Calculated properties

r2SCAN on HSE06 geometries predicts that the H-vacancy pair (H_{i}–Va_{Zn}) in zinc oxide (charge +1, spin 1, about Cs symmetry, nucleus: Zn with 4 O at 1.94 to 2.01 Å, 2.01 Å from the atom with the most spin, mean of 2 alike, the higher in isotropic coupling's size of 2 such) has a quadrupole coupling constant of ⁶⁷Zn of 13.2 MHz and an atomic spin population (Voronoi partitioning) of 0.012 electrons.